Computed values

[Fe(C10H12N2O8)]²⁻ in aqueous solution (distorted octahedral, quintet, ligand bound by 2 amine N and 4 carboxyl O; ligand, in any protonation state: ethylenediaminetetraacetate) was studied in ωB97M-V/SMD//B3LYP-D4 with no outer waters, where its HOMO energy equals -7.646 eV, its ε_LUMO (orbital may be diffuse) equals 0.936 eV, its Gibbs energy of solvation in a continuum solvent equals -759.3 kJ/mol and its dipole moment (origin at the center of mass) equals 17.73 D.
Within ωB97M-V/SMD//B3LYP-D4 with no outer waters, [Ti(C6H4O2)2(OH)2]²⁻ in aqueous solution (distorted octahedral, singlet, ligand bound by 4 phenolic O; ligand, in any protonation state: catecholate) is found to have a HOMO energy of -7.264 eV, an ε_LUMO (orbital may be diffuse) of 0.855 eV, a Gibbs energy of solvation in a continuum solvent of -736.8 kJ/mol and a dipole moment (origin at the center of mass) of 6.53 D.
Zr(C7H4O3)(H2O)6²⁺ (aq) (square antiprismatic, singlet, ligand bound by 1 carboxyl O and 1 phenolic O; ligand, in any protonation state: salicylate) was studied in ωB97M-V/SMD//B3LYP-D4 with no outer waters, where its HOMO energy equals -8.725 eV, its ε_LUMO (orbital may be diffuse) equals 0.308 eV, its Gibbs energy of solvation in a continuum solvent equals -1021.8 kJ/mol and its dipole moment (origin at the center of mass) equals 29.23 D.
Cu(C3H4N2)3(H2O)2²⁺ (aq) (square pyramidal, doublet, ligand bound by 3 ring N, protonated at ring N ×3; ligand, in any protonation state: imidazole) was studied in ωB97M-V/SMD//B3LYP-D4 with no outer waters, where its HOMO energy equals -9.268 eV, its ε_LUMO (orbital may be diffuse) equals -0.486 eV, its Gibbs energy of solvation in a continuum solvent equals -670.9 kJ/mol and its dipole moment (origin at the center of mass) equals 2.04 D.
Within ωB97M-V/SMD//B3LYP-D4 with no outer waters, [Ru(C5H7O2)(OH)3(H2O)] in water (octahedral, triplet, ligand bound by 2 carbonyl O; ligand, in any protonation state: acetylacetonate) is found to have a HOMO energy of -9.095 eV, an ε_LUMO (orbital may be diffuse) of -1.139 eV, a Gibbs energy of solvation in a continuum solvent of -109.1 kJ/mol and a net dipole moment of 2.61 D.